intermetallic ZrMn₂Al₅ in I4/mmm / r2SCAN meta-GGA / total magnetic moment per atom 0.7 μB per atom
intermetallic Sc₃Ru₄Al in Pmmm / r2SCAN meta-GGA / reflectance dip wavelength 570 nm / R at the reflectance dip 32 %
RbLiZrF₆ (rubidium lithium zirconium fluoride) in P3̄1c / HSE06 hybrid DFT / calculated E_gap 9.4 eV
MnPdRhSe4 in Cm / r2SCAN meta-GGA / number of electrons in occupied 3d states per Mn atom 5.4 / Mn 3d-band center vs. EF (occupied states) -3.60 eV / number of electrons in occupied 4d states per Pd atom 8.9 / Pd 4d-band center vs. EF (occupied states) -3.72 eV / number of electrons in occupied 4d states per Rh atom 8.0 / Rh 4d-band center vs. EF (occupied states) -3.04 eV
intermetallic Ca₂Ag₇In₁₂ in P6̄ / r2SCAN meta-GGA / mean Bader basin volume V_Bader of Ca 16.3 Å³ / mean Bader basin volume V_Bader of Ag 24.3 Å³ / mean Bader basin volume V_Bader of In 23.9 Å³
intermetallic NiAuSn in F4̄3m / r2SCAN meta-GGA / real part of the relative permittivity at 633 nm -6.5 / imaginary part of the relative permittivity at 633 nm 14
La₃In₅O₁₂ (lanthanum indium oxide) in Ia3̄d / r2SCAN meta-GGA / minimum indium–oxygen bond distance d_min 2.05 Å / minimum lanthanum–oxygen bond distance d_min 2.52 Å
Cu₄NiSi₂S₇ in P1 / r2SCAN meta-GGA / electron effective mass m* 6.50 m_e
Pd₈Ga₂Sb (palladium gallium antimonide) in C2/m / r2SCAN meta-GGA / number of electrons in occupied 4d states per Pd atom 9.3 / Pd 4d-band center vs. EF (occupied states) -2.89 eV / number of electrons in occupied 4s states per Ga atom 1.2 / Ga 4s-band center vs. EF (occupied states) -7.15 eV / number of electrons in occupied 4p states per Ga atom 2.0 / Ga 4p-band center vs. EF (occupied states) -3.83 eV
CaYAgSe₃ (calcium yttrium silver selenide) in Cmcm / r2SCAN meta-GGA / electron effective mass m* 0.81 m_e
BaAg7Zn5 in Imm2 / r2SCAN meta-GGA / average imaginary part of the interband relative permittivity (800–2500 nm) 52
Tl₂Sc₂TeS₆ in C2/m / HSE06 hybrid DFT / calculated lowest direct bandgap 2.24 eV / calculated E_gap with SO coupling 1.72 eV / calculated lowest direct bandgap including spin-orbit interaction 2.08 eV
La3Pt2Cu2Si4 in Immm / r2SCAN meta-GGA / EFG tensor eigenvalue Vzz for Cu 5.75 ×10²¹ V/m² / Cu-site field-gradient asymmetry parameter 0.38 / modulus of the copper nuclear quadrupole coupling e²Qq/h 30.6 MHz / highest-frequency Cu NQR line 15.6 MHz
Ca₃Fe₂W₂O₁₂ (calcium iron tungsten oxide) in Pm / r2SCAN+U / crystal density 5.79 g/cm3
Sc3Ag2Al in P4/mmm / r2SCAN meta-GGA / mean Bader basin volume V_Bader of Sc 12.3 Å³ / mean Bader basin volume V_Bader of Ag 27.5 Å³ / mean Bader basin volume V_Bader of Al 26.6 Å³
PdP₄F₁₂ in I4̄3m / r2SCAN+rVV10 / minimum phosphorus–fluorine bond distance d_min 1.56 Å / minimum palladium–phosphorus bond distance d_min 2.25 Å
V₁₂AlSn₂Sb (vanadium aluminum tin antimonide) in Pmmm / r2SCAN meta-GGA / EFG tensor eigenvalue Vzz for Al -0.68 ×10²¹ V/m² / Al-site field-gradient asymmetry parameter 0.41 / modulus of the aluminum nuclear quadrupole coupling e²Qq/h 2.43 MHz / highest-frequency Al NQR line 0.706 MHz / EFG tensor eigenvalue Vzz for Sn 0.55 ×10²¹ V/m² / Sn-site field-gradient asymmetry parameter 0.32
Y₆Pt₂Te₃Se in C2/m / r2SCAN+rVV10 / incompressibility 69 GPa
Pb₂U₃S₈ (lead uranium sulfide) in C2/m / HSE06 hybrid DFT / calculated E_gap 2.1 eV
K₂Zn₂BiSb (potassium zinc bismuth antimonide) in P6̄m2 / HSE06 hybrid DFT / calculated E_gap 0.4 eV
Li₄CdGe₂S₇ in Cc / r2SCAN+SOC / energy separation of the spin-split valence bands 0.00 meV / spin-orbit-induced spin splitting in the conduction band 0.00 meV
intermetallic Mg₄InSn in P4/mmm / r2SCAN meta-GGA / In 5s contribution to N(EF) in states per eV per In atom 0.023 / In 5p contribution to N(EF) in states per eV per In atom 1.02 / Sn 5s contribution to N(EF) in states per eV per Sn atom 0.009 / Sn 5p contribution to N(EF) in states per eV per Sn atom 0.40
Cu2Ge3Te4 in C2/m / r2SCAN+rVV10 / me* (⊥ bc) 0.099 m_e / electron effective mass me* along the b direction 0.22 m_e / electron effective mass along c 0.69 m_e
SrMnPdAs₂ (strontium manganese palladium arsenide) in I4̄m2 / r2SCAN meta-GGA / minimum manganese–arsenic bond distance d_min 2.54 Å / minimum palladium–arsenic bond distance d_min 2.54 Å / minimum strontium–arsenic bond distance d_min 3.34 Å